Computed values

According to DFT (r2SCAN), RuNi2Cu (P-6m2) (-0.5% biaxial strain in the (11-20) plane) has an atomic volume of 11.6 Å³ per atom. According to r²SCAN+SOC, Zr3PdPt2Zn3In3 (Imm2) has an electronic density of states near the Fermi level (within about 0.4 eV) of 0.350 states/eV per atom.